Computed values

DFT (PBEsol) gives BaMgZr₂O₆ (I4̄2m, No. 121) (remark: doubtful: the cell and its end members may not have kept one structure) an energy of mixing from BaZrO3 and MgZrO3 in the I4/mcm structure of -16.25 meV/atom.